First-principles data

r²SCAN (VASP) predicts that substitutional Ge on the Si site at the (3,1) single Shockley stacking fault on the (0001) plane in hexagonal carborundum (space group P63mc) (4H polytype, Zhdanov notation read towards the Si face, charge state 0) has a relaxation volume at a bulk-like site far from the fault plane of 3.0 Å3. DD-r²SCAN predicts that a complex of arsenic at the germanium position and an oxygen vacancy defect in rutile germanium(IV) oxide (most stable configuration of each charge state) (remark: not checked against measurements) has a defect relaxation volume in charge state -1 at E_F = E_VBM of 6.3 Å3, a defect relaxation volume in charge state -1 at E_F = E_CBM of -2.1 Å3, a ∂E^f/∂ε_biax, (001) plane, tensile ε > 0, q = -1, E_F = VBM of -159 meV/% and a strain derivative of the defect formation energy under uniaxial tension along [100], charge state -1, Fermi level at the VBM of -42 meV/%. r²SCAN gives a hydrogen interstitial in c-boron monoarsenide (most stable configuration of each charge state) (remark: not checked against measurements) a defect relaxation volume in charge state +1 at E_F = E_VBM of 8.3 Å3, a defect relaxation volume in charge state +1 at E_F = E_CBM of 7.2 Å3, a biaxial strain coefficient of the defect formation energy ((001) plane, tensile positive), lowest value over all orientations, charge state +1, Fermi energy at the valence-band edge of -115 meV/%, a biaxial strain coefficient of the defect formation energy ((001) plane, tensile positive), highest value over all orientations, charge state +1, Fermi energy at the valence-band edge of -111 meV/%, a strain sensitivity of the defect formation energy under [110] uniaxial tensile stress, signed minimum over orientations (q = +1, Fermi level at VBM) of -88 meV/% and a maximum strain derivative of the defect formation energy over orientations, uniaxial tension along [110], charge state +1, Fermi level at the VBM of -24 meV/%. HSE predicts that a complex of fluorine at the oxygen position and a gallium vacancy defect in monoclinic gallium sesquioxide (most stable configuration of each charge state) (remark: not checked against measurements) has a defect relaxation volume in charge state -2 at E_F = E_VBM of -0.3 Å3, a defect relaxation volume in charge state -2 at E_F = E_CBM of -15.2 Å3, a ∂E^f/∂ε_biax, (001) plane, tensile ε > 0, q = -2, E_F = VBM of 162 meV/% and a strain derivative of the defect formation energy under uniaxial tension along [100], charge state -2, Fermi level at the VBM of -58 meV/%. GGA-PBEsol predicts that P on Co's site in Co (space group Fm-3m) (remark: the same calculation in RPBE missed its lab check) has a relaxation volume of -1.5 Å3, a dE_f/dε for biaxial strain in the (111) plane, tension positive of 32 meV/% and a formation energy change per unit tensile strain under [100] uniaxial stress of 6 meV/%. DD-r²SCAN gives a complex of fluorine at the oxygen position and an oxygen vacancy defect in m-hafnium(IV) oxide (most stable configuration of each charge state) (remark: not checked against measurements) a defect relaxation volume in charge state -1 at E_F = E_VBM of 1.7 Å3, a defect relaxation volume in charge state -1 at E_F = E_CBM of 0.5 Å3, a ∂E^f/∂ε_biax, (001) plane, tensile ε > 0, q = -1, E_F = VBM of -84 meV/% and a strain derivative of the defect formation energy under uniaxial tension along [100], charge state -1, Fermi level at the VBM of -57 meV/%. DD-r²SCAN predicts that an iron interstitial in gallium mononitride (at the global minimum of its migration energy profile) (remark: not checked against measurements) has a defect relaxation volume in charge state +2 at E_F = E_VBM of 13.3 Å3 and a defect relaxation volume in charge state +2 at E_F = E_CBM of 25.4 Å3. HSE predicts that manganese at the aluminum position in aluminium nitride (most stable configuration of each charge state) (remark: not checked against measurements) has a defect relaxation volume in charge state +1 at E_F = E_VBM of 0.7 Å3, a defect relaxation volume in charge state +1 at E_F = E_CBM of 7.7 Å3, a ∂E^f/∂ε_biax, (001) plane, tensile ε > 0, q = +1, E_F = VBM of 38 meV/%, a strain sensitivity of the defect formation energy under [100] uniaxial tensile stress, signed minimum over orientations (q = +1, Fermi level at VBM) of -25 meV/% and a maximum strain derivative of the defect formation energy over orientations, uniaxial tension along [100], charge state +1, Fermi level at the VBM of 38 meV/%. r²SCAN gives a gallium substitutional in cubic metallic silver (space group Fm-3m) a relaxation volume V_rel calculated with a supercell of 216 lattice sites of -1.5 Å3, a d_min(defect–Ag) of 2.89 angstrom and a Bader net charge of the gallium atom forming the defect of 0.25 e. GGA-PBEsol predicts that a nitrogen interstitial in columbium (at the global minimum of its migration energy profile) (remark: this method missed its lab check) has a relaxation volume of 7.7 Å3. r²SCAN gives an antimony interstitial in β-trisilicon tetranitride (at the global minimum of its migration energy profile) (remark: not checked against measurements) a defect relaxation volume in charge state +1 at E_F = E_VBM of 8.0 Å3 and a defect relaxation volume in charge state +1 at E_F = E_CBM of 10.3 Å3. DD-r²SCAN gives a zinc substitutional in cubic diamond (carbon) (most stable configuration of each charge state) a defect relaxation volume in charge state -1 at E_F = E_VBM of 10.2 Å3, a defect relaxation volume in charge state -1 at E_F = E_CBM of 9.3 Å3, a ∂E^f/∂ε_biax, (001) plane, tensile ε > 0, q = -1, E_F = VBM of -532 meV/%, a strain sensitivity of the defect formation energy under [110] uniaxial tensile stress, signed minimum over orientations (q = -1, Fermi level at VBM) of -304 meV/% and a maximum strain derivative of the defect formation energy over orientations, uniaxial tension along [110], charge state -1, Fermi level at the VBM of -222 meV/%. r²SCAN predicts that an yttrium substitutional in elemental silicon (most stable configuration of each charge state) has a defect relaxation volume in charge state -1 at E_F = E_VBM of 9.4 Å3, a defect relaxation volume in charge state -1 at E_F = E_CBM of 12.2 Å3, a ∂E^f/∂ε_biax, (001) plane, tensile ε > 0, q = -1, E_F = VBM of -72 meV/%, a strain sensitivity of the defect formation energy under [110] uniaxial tensile stress, signed minimum over orientations (q = -1, Fermi level at VBM) of -40 meV/% and a maximum strain derivative of the defect formation energy over orientations, uniaxial tension along [110], charge state -1, Fermi level at the VBM of -27 meV/%. r²SCAN predicts that zirconium at the zinc position in zinc monoxide (most stable configuration of each charge state) (remark: not checked against measurements) has a defect relaxation volume in charge state +2 at E_F = E_VBM of 13.2 Å3, a defect relaxation volume in charge state +2 at E_F = E_CBM of 16.5 Å3, a ∂E^f/∂ε_biax, (001) plane, tensile ε > 0, q = +2, E_F = VBM of -192 meV/% and a strain derivative of the defect formation energy under uniaxial tension along [100], charge state +2, Fermi level at the VBM of -50 meV/%. r²SCAN gives an yttrium substitutional in gold (remark: the same calculation in PBEsol missed its lab check) a relaxation volume of 8.4 Å3, a dE_f/dε for biaxial strain in the (111) plane, tension positive of -44 meV/% and a formation energy change per unit tensile strain under [100] uniaxial stress of -5 meV/%. RPBE predicts that gallium at the titanium position in C54 titanium disilicide (remark: not checked against measurements) has a relaxation volume of 3.9 Å3, a dE_f/dε for biaxial strain in the (001) plane, tension positive of -16 meV/% and a formation energy change per unit tensile strain under [100] uniaxial stress of 18 meV/%. DD-r²SCAN predicts that a complex of aluminum at the gallium position and nitrogen at the oxygen position in monoclinic indium gallium zinc oxide (space group P2/m) (cation-ordered supercell, global-minimum configuration found per charge state) (remark: not checked against measurements) has a defect relaxation volume in charge state +2 at E_F = E_VBM of 9.5 Å3 and a defect relaxation volume in charge state +2 at E_F = E_CBM of 16.9 Å3. HSE gives cadmium at the silicon position in α-quartz silicon(IV) oxide (space group P3221) (most stable configuration of each charge state) (remark: not checked against measurements) a defect relaxation volume in charge state -2 at E_F = E_VBM of 24.1 Å3, a defect relaxation volume in charge state -2 at E_F = E_CBM of -9.5 Å3, a ∂E^f/∂ε_biax, (001) plane, tensile ε > 0, q = -2, E_F = VBM of -108 meV/%, a strain sensitivity of the defect formation energy under [100] uniaxial tensile stress, signed minimum over orientations (q = -2, Fermi level at VBM) of -76 meV/% and a maximum strain derivative of the defect formation energy over orientations, uniaxial tension along [100], charge state -2, Fermi level at the VBM of -3 meV/%. HSE predicts that a complex of a carbon substitutional and a hydrogen interstitial in germanium (most stable configuration of each charge state) has a defect relaxation volume in charge state -1 at E_F = E_VBM of -15.8 Å3, a defect relaxation volume in charge state -1 at E_F = E_CBM of -24.0 Å3, a ∂E^f/∂ε_biax, (001) plane, tensile ε > 0, q = -1, E_F = VBM of 93 meV/%, a strain sensitivity of the defect formation energy under [110] uniaxial tensile stress, signed minimum over orientations (q = -1, Fermi level at VBM) of -6 meV/% and a maximum strain derivative of the defect formation energy over orientations, uniaxial tension along [110], charge state -1, Fermi level at the VBM of 97 meV/%. GGA-PBEsol gives a complex of tungsten at the nickel position and a nickel vacancy defect in B31 nickel monosilicide (at the global minimum of its migration energy profile) (remark: a rival form or path lies close; not checked against measurements) a relaxation volume of 4.4 Å3. r²SCAN gives an indium interstitial in magnesium monoxide (at the global minimum of its migration energy profile) (remark: a rival form or path lies close; not checked against measurements) a defect relaxation volume in charge state +1 at E_F = E_VBM of 38.3 Å3 and a defect relaxation volume in charge state +1 at E_F = E_CBM of 48.1 Å3. HSE predicts that calcium at the aluminum position in sapphire (aluminum(III) oxide) (most stable configuration of each charge state) (remark: not checked against measurements) has a defect relaxation volume in charge state -1 at E_F = E_VBM of 12.7 Å3, a defect relaxation volume in charge state -1 at E_F = E_CBM of 4.5 Å3, a ∂E^f/∂ε_biax, (001) plane, tensile ε > 0, q = -1, E_F = VBM of -473 meV/% and a strain derivative of the defect formation energy under uniaxial tension along [100], charge state -1, Fermi level at the VBM of -166 meV/%. DD-r²SCAN gives nitrogen at the oxygen position in cubic yttrium sesquioxide (most stable configuration of each charge state) (remark: not checked against measurements) a defect relaxation volume in charge state +2 at E_F = E_VBM of 5.1 Å3 and a defect relaxation volume in charge state +2 at E_F = E_CBM of 14.4 Å3. GGA-PBEsol gives cobalt on the silicon site in ε-cobalt monosilicide (remark: not checked against measurements) a relaxation volume of 1.1 Å3, a defect-induced magnetic moment change ΔM of 4.3 μ_B, a dE_f/dε for biaxial strain in the (001) plane, tension positive of -20 meV/% and a formation energy change per unit tensile strain under [100] uniaxial stress of -7 meV/%.